Calculated properties

According to HSE06 hybrid DFT, KGaSi2S6 [P1, triclinic] has a volume of 23.6 Å³ per atom. According to r2SCAN meta-GGA, Os3PtAl4 [Pmmm, orthorhombic] has a volume of 13.6 Å³ per atom. According to r2SCAN meta-GGA, ZnPtO3 [R-3, rhombohedral] has a volume of 10.8 Å³ per atom. At the r2SCAN+rVV10 level, Bi3S4 [R-3m] shows a volume of 26.2 Å³ per atom.